Computed values

Calculations on NaCl (Fm-3m) ([111] tensile deformation with full transverse and shear relaxation) with r2SCAN yield a Na-Cl bond length (most elongated bond of this type) under a tensile strain of 0% of 2.799 Å, a Na-Cl bond length (most elongated bond of this type) under a tensile strain of 1% of 2.803 Å, a Na-Cl bond length (most elongated bond of this type) under a tensile strain of 2.5% of 2.810 Å, a Na-Cl bond length (most elongated bond of this type) under a tensile strain of 5% of 2.823 Å, a Na-Cl bond length (most elongated bond of this type) under a tensile strain of 7.5% of 2.839 Å and a Na-Cl bond length (most elongated bond of this type) under a tensile strain of 10% of 2.856 Å.